DFT results

SCAN gives NiCuAl intermetallic (I4mm, no. 107) (-1% biaxial strain parallel to (100)) a density of states N(E) averaged over approximately EF ± 0.2 eV of 0.439 states/eV per atom and a Fermi-surface average of vF of 6.720 10⁵ m/s.